DFT results

[optB88-vdW] LaAuO3 [P21/m]: ΔHf = -2.18 eV atom⁻¹
[SevenNet-l3i5 (machine-learned potential)] NiMnP₄ [P2/m]: ΔHf = -0.46 eV atom⁻¹
[rVV10] AlGa₃P₂Sb₂ [P3m1] (remark: doubtful: it includes the strain energy of another functional's geometry): ΔHf = -0.23 eV atom⁻¹
[DFT-PBEsol] SnZr₄Sc [Cmmm]: ΔHf = -0.31 eV atom⁻¹
[PET-OMAD-S (machine-learned potential)] TaTiSi [P4/nmm]: ΔHf = -0.56 eV atom⁻¹
[DFT (LDA)] AlCaAsO [P6₃mc] (remark: doubtful: it includes the strain energy of another functional's geometry): ΔHf = -2.04 eV atom⁻¹
[hybrid DFT (HSE06)] NiWF6 [R-3]: ΔHf = -2.49 eV atom⁻¹
[hybrid DFT (HSE06)] zircon VGdO₄: ΔHf = -3.12 eV atom⁻¹
[optB86b-vdW] NbInO₄ [I-4m2]: ΔHf = -2.28 eV atom⁻¹
[r2SCAN+D4+SOC] InNa₃P₂ [Ibam]: ΔHf = -0.48 eV atom⁻¹
[MS-B86bl] Fe₂Ir₂CaSrSi₄ [C222] (remark: doubtful: it includes the strain energy of another functional's geometry): ΔHf = -0.53 eV atom⁻¹
[rSCAN] BiTiSe₂ [P-6m2]: ΔHf = -0.89 eV atom⁻¹
[TM] Fe₂V [I4/mmm] (remark: doubtful): ΔHf = -0.13 eV atom⁻¹
[optPBE-vdW] Ga₂La₂TeSe₃ [Pm]: ΔHf = -1.38 eV atom⁻¹
[hybrid DFT (HSE06)] La2InGa3Al4 [Amm2]: ΔHf = -0.49 eV atom⁻¹
[DFT (r2SCAN)] Be₂Cd₂SSe₃ [Amm2]: ΔHf = -0.81 eV atom⁻¹
[DFT-PBEsol] Y₃SiC [Pm-3m]: ΔHf = -0.54 eV atom⁻¹
[r2SCAN+D3(BJ)] MoW3S4Se4 [P1]: ΔHf = -0.84 eV atom⁻¹
[PET-OMAD-S (machine-learned potential)] SbInSe3 [P21/m]: ΔHf = -0.37 eV atom⁻¹
[BLYP] In₂Na₂OSe₃ [C2] (remark: doubtful: it includes the strain energy of another functional's geometry): ΔHf = -1.04 eV atom⁻¹
[hybrid DFT (HSE06)] Ga₃Al₂BP₆ [Pmm2] (remark: doubtful: it includes the strain energy of another functional's geometry): ΔHf = -0.45 eV atom⁻¹
[r2SCAN+SOC] ordered Al₀.₅In₀.₅Se [Cm]: ΔHf = -0.70 eV atom⁻¹
[DFT (r2SCAN)] AlTiHf₂C₄ [Pmmm]: ΔHf = -0.63 eV atom⁻¹
[hybrid DFT (HSE06)] LaRbSSe [R3m]: ΔHf = -2.05 eV atom⁻¹